HSE run on monoclinic Ba3CaP2Br2 [Cm] finished: computed direct band gap = 2.06 eV, computed E_gap with SO coupling = 2.02 eV
HSE run on monoclinic Sc2GeO5 [C2/c] finished: computed direct band gap = 6.11 eV
the study of a defect (r²SCAN+rVV10, along one configuration coordinate) run on monoclinic SiSe2 [P2_1/c], point defect Sn_Se finished: FWHM of the defect emission band at 300 K = 0.36 eV, Huang–Rhys parameter S of the defect center = 16.1
G₀W₀@r²SCAN (with r²SCAN's spin-orbit coupling added) run on chalcopyrite BeSnP2 finished: minimum vertical band gap from one-shot GW with spin-orbit coupling = 1.88 eV, smallest vertical gap minus band gap by single-shot GW including spin-orbit effects = 0.08 eV
r²SCAN run on orthorhombic Sr3Ga2N4 [Pnna] finished: E_form = -0.79 eV atom⁻¹
r²SCAN+rVV10 run on orthorhombic Ba3Sb2O [Pbam] finished: incompressibility = 35 GPa
r²SCAN+U+rVV10 run on tetragonal CdNi2O4 [I4_1/amd] finished: E_form = -1.05 eV atom⁻¹
r²SCAN run on orthorhombic SrY2S4 [Pnma] finished: average volume per atom = 24.6 Å^3/atom
r²SCAN run on Ra3In4O9 [R-3m] finished: E_form = -2.18 eV atom⁻¹
r²SCAN+rVV10 run on monoclinic Ag2CdSiTe2Se2 [C2], point defect V_Ag^{×} finished: net magnetic moment of the vacancy supercell relative to the pristine supercell = 0.00 μ_B
r²SCAN+rVV10 run on tetragonal Cu2GaBSe4(121) surface [I-4] (remark: may be polar) finished: surface energy σ = 0.72 J/m^2
r²SCAN run on orthorhombic Fe12SiB5 [Immm] finished: mass density = 7.18 g cm⁻³, energy above the lowest-energy combination of other phases = 102 meV atom⁻¹, E_coh = 5.24 eV atom⁻¹, DOS at E_F = 0.60 per eV per atom
r²SCAN+rVV10 run on orthorhombic Sr4CoNbO8 [Cmmm] finished: mass density = 5.64 g cm⁻³, energy above the lowest-energy combination of other phases = -26 meV atom⁻¹, E_coh = 5.94 eV atom⁻¹
HSEsol run on triclinic Ba7PbAs16S32 [P1] finished: computed electronic band gap = 2.61 eV
r²SCAN run on monoclinic Na2Sc2B2TeO10 [P2_1/c] finished: magnetization M = 0.00 μB/atom
HSE06 with spin-orbit coupling where it matters, at 300 K run on orthorhombic Sr2PbO4 [Pbam] finished: m*_DOS,e (HSE06) = 0.40 m_e